Simulation summary

trigonal RbInSbH (P3m1, no. 156)
functional: r²SCAN+D3(BJ)
lowest q = 0 optical phonon frequency ν_opt (minus sign if imaginary): 69.35 cm-1

hexagonal TiAs (P6_3/mmc, no. 194), ε_[11-20] = +4.5%, uniaxial
functional: PBEsol
DOS within ~0.2 eV of EF: 0.456 states/eV per atom
strain energy: 14.77 meV atom⁻¹
uniaxial stress (+ tensile, − compressive): 6.208 GPa

Ni2PdO4 (Cmmm)
functional: PBEsol
remark: not the ground state
mean atomic volume: 10.4 Å³/atom

cubic Ni2ZnSb (Fm-3m, no. 225)
functional: MACE-MPA-0 (machine-learned potential)
enthalpy of formation: -0.10 eV atom⁻¹

trigonal HgAlSI (P3m1, no. 156)
functional: LDA
lowest q = 0 optical phonon frequency ν_opt (minus sign if imaginary): 23.77 cm-1

trigonal MgCd3STe3 (P3m1, no. 156)
functional: r2SCAN
conduction-band effective mass: 0.14 m_0

tetragonal Ni2AuGa (P4/mmm, no. 123), biaxially strained by +2.4% in the (001) plane, cell otherwise fixed
functional: PBEsol
remark: without LO-TO splitting
highest Γ-point phonon frequency: 217 cm-1

rhombohedral MgCd2Zn2O5 (R3m, no. 160), (10-10) in-plane biaxial strain of -2%
functional: r2SCAN
lowest q = 0 optical phonon frequency ν_opt (minus sign if imaginary): 24.98 cm-1

A15 V3Sb
functional: AM05
enthalpy of formation: -0.29 eV atom⁻¹

rhombohedral ScAlN2 (R3m, no. 160), at a pressure of 8 GPa
functional: r2SCAN
mean atomic volume: 11.9 Å³/atom

In2Ga2BNP4 (Cm)
functional: LDA
remark: doubtful: it includes the strain energy of another functional's geometry
enthalpy of formation: -0.18 eV atom⁻¹

tetragonal InBi (P4/nmm, no. 129)
functional: HISS
remark: doubtful
average Fermi velocity: 7.128 10⁵ m/s

cubic Cd3HgO4 (Pm-3m, no. 221)
functional: TASK
DOS within ~0.2 eV of EF: 0.090 states/eV per atom

cubic Ti2NbSn (Fm-3m, no. 225)
functional: r²SCAN+D3(BJ)
enthalpy of formation: -0.33 eV atom⁻¹

RbErTe2 (R-3m)
functional: r2SCAN
enthalpy of formation: -1.58 eV atom⁻¹

rhombohedral Mg2Zn2S3Te (R3m, no. 160)
functional: HSE06
lattice parameter a: 4.034 Å
cell parameter along the c axis: 40.22 Å
density: 3.543 g/cc
mean NN distance: 2.424 Å
shortest Zn–neighbor distance in the first coordination shell: 2.345 Å
largest Zn–ligand distance in the first coordination shell: 2.433 Å